With r2SCAN+rVV10, we obtain for C13H14BN3O (#1) an average QTAIM charge of C of 0.15 e, an average QTAIM charge of H of 0.07 e, an average QTAIM charge of B of 2.25 e, an average QTAIM charge of O of -1.33 e and an average QTAIM charge of N of -1.30 e.